Computed values

Within DFT (r2SCAN), Ni2YGe2 [P4/nmm] is found to have a V_zz at the Y nucleus of 2.18 ×10²¹ V/m² and a (V_xx − V_yy)/V_zz at the Y site of 0.00.